Calculated properties

film of fcc Pt (100) on monoclinic AlNbO4 (001)
functional: r2SCAN+rVV10 with HSE06 band edges
remark: this method failed a lab check: a barrier's change between two metals on one substrate
electron barrier: 1.12 eV
hole barrier: 3.99 eV

monoclinic ZrTe3 (001) covered by bcc W (110)
functional: r2SCAN+rVV10
work of separation: 1.80 J/m²
shortest distance across: 2.77 Å
contact potential: -0.142 eV

SnS on BiI3
functional: r2SCAN+rVV10 with HSE06 band edges
remark: this method failed a lab check: barrier for holes
hole barrier from the lower sheet into the upper: -1.67 eV

Im-3m Li(110) on P-3m1 ThCu2P2(0001)
functional: r2SCAN+rVV10 with HSE06 band edges
remark: this method failed a lab check: a barrier's change between two metals on one substrate
electron barrier: -0.0781 eV
hole barrier: 0.427 eV

R-3m Bi(01-12) on F-43m NbRuSb(110)
functional: r2SCAN+rVV10 with HSE06 band edges
remark: this method failed a lab check: a barrier's change between two metals on one substrate
electron barrier: 0.294 eV
hole barrier: 0.699 eV

cubic YMg (100) covered by bcc Cr (100)
functional: r2SCAN+rVV10
work of separation: 2.26 J/m²
shortest distance across: 2.72 Å
contact potential: 0.807 eV

R-3m CuRhO2(01-12) on P63/mmc MoTe2(0001)
functional: r2SCAN+rVV10
work of separation: 0.917 J/m²
shortest distance across: 2.62 Å
interface dipole: 0.444 eV

film of rhombohedral PdCoO2 (0001) on fluorite CaF2 (111)
functional: r2SCAN+rVV10 with HSE06 band edges
remark: this method failed a lab check: a barrier's change between two metals on one substrate
electron barrier: 3.12 eV
hole barrier: 6.37 eV